* diamond-cubic germanium in Fd-3m, no. 227, gallium-vacancy complex (VGe–GaGe), at the measured lattice, charge -2, spin 1/2, about Cs symmetry, nucleus: Ge with 3 Ge at 2.49 to 2.52 Å, with the most spin, mean of 2 alike: DD-PBE0 on HSE06 geometries (remark: probably depends on the cell's size; sensitive to the k-mesh; the isotropic part lacks core polarization) ⁷³Ge isotropic HF parameter a -126 MHz, anisotropic ⁷³Ge hyperfine coupling constant b (A∥ = a + 2b) -5.43 MHz
* a-SiO2/a-InGaZnO4 stack, added N atom (bonded to 2 O at 1.22 to 1.26 Å and 1 In at 2.45 Å; 0.9 Å into the amorphous InGaZnO4 from the interface) at an O vacancy with added N (charge +5; 0.9 Å into the amorphous InGaZnO4 from the interface) in a stack: hybrid DFT (HSE06) (remark: one small model of the interface; includes a wider rearrangement of the stack; an unsure alignment; atoms move off their sites) ground-state N partial charge from intrinsic atomic orbitals 0.36 e
* amorphous In-Ga-O with In:Ga = 1:5, O atom (bonded to 1 In and 3 Ga; 2.83 Å from the defect) at an O vacancy holding two H (charge +2; as one H on metal and a hydroxyl; the missing O was bonded to 3 Ga; nearest metals Ga at 1.9 Å, Ga at 2.2 Å, Ga at 2.3 Å, In at 3.5 Å and Ga at 3.7 Å): DFT (r2SCAN) (remark: such values missed their lab check; a learned potential made the glass; the sign means little, as η is near 1) nuclear quadrupole coupling constant C_Q of ¹⁷O -2.56 MHz, electric-field-gradient (EFG) asymmetry η 0.98
* amorphous Ga-Zn-O with Ga:Zn = 1:1, Zn atom (bonded to 4 O; 3.15 Å from the defect) at interstitial H (charge -1; as H on metal; nearest metals Zn at 1.7 Å, Ga at 1.8 Å, Zn at 3.1 Å, Zn at 3.2 Å and Ga at 3.2 Å): HSE06 on r2SCAN geometries (remark: such values missed their lab check; a learned potential made the glass; usually not the lowest form at this charge; the sign means little, as η is near 1) ⁶⁷Zn quadrupolar coupling constant C_Q 25.4 MHz
* interstitial H near the interfaces of the Hf0.5Zr0.5O2/SiO2/Si(001) structure, 0.7 Å into the amorphous SiO2 from interface 2, the first interface of SiO2 with Hf0.5Zr0.5O2, bonded to 1 O at charge +1, bonded to 1 Hf + 1 Zr at charge -1: hybrid DFT (HSE06) (remark: one site in one model; the H stays a proton, with its electrons on the stack's own atoms; its depth differs with its charge; this method missed its lab check) effective U for charge state 0 -2.12 eV
* amorphous In-Zn oxide (In:Zn = 2:1), O atom (bonded to 1 In and 2 Zn; to 1 In and 3 Zn without the defect; 2.39 Å from the defect) at an O vacancy holding two H (charge +2; as one H on metal and a hydroxyl; the missing O was bonded to 1 In and 2 Zn; nearest metals Zn at 1.7 Å, In at 2.1 Å, Zn at 2.5 Å, In at 3.4 Å and In at 3.5 Å): DFT (r2SCAN) (remark: such values missed their lab check; a learned potential made the glass) nuclear quadrupole coupling constant C_Q of ¹⁷O 3.71 MHz, electric-field-gradient (EFG) asymmetry η 0.89
* thermal ALD of Ni on Ni(111) from Ni(EtCp)2, then O2, then NH3, doses: 10 Pa for 2 s then 100 Pa for 10 s then 100 Pa for 10 s, with 5 s purges: a mean-field microkinetic model on r2SCAN+rVV10//rev-vdW-DF2 (worse than guessing on published processes) (remark: this model missed its lab check; the model has no sink for the precursor's carbon, so any that stays limits growth; saturation is unsure, as dense layers rebuild the surface) low-temperature edge of the ALD window for temperatures scanned from 50 to 400 °C 225 °C
* alpha-alumina in R-3c, no. 167, copper interstitial defect adjacent to a gallium dopant on an aluminum site (Cu_i–Ga_Al), charge +2, spin 1/2, about C1 symmetry, nucleus: Al with 6 O at 1.81 to 2.00 Å and 1 Cu at 2.24 Å, 2.24 Å from the atom with the most spin: PBEsol on HSE06 geometries e²qQ/h of ²⁷Al -2.20 MHz, N↑ − N↓ in the atom's Voronoi cell -0.003 electrons